Computed values

Sr4CuGaSi2 [Amm2]
functional: r2SCAN+rVV10
density: 3.90 g/cm³
energy above competing phases: 47 meV/atom
cohesive energy: 3.49 eV/atom
states at Fermi level: 0.34 per eV per atom

Ag3SBr [R3]
functional: DFT (r2SCAN)
energy of formation: -0.25 eV/atom